Simulation summary

HfSi5N8 [I-4]
functional: GGA-PBE
mean atomic volume: 10.7 Å³/atom

Cd2ZnTe3 [P3m1], (0001)-plane biaxial strain: -2.4%
functional: GGA-PBEsol
mean atomic volume: 31.2 Å³/atom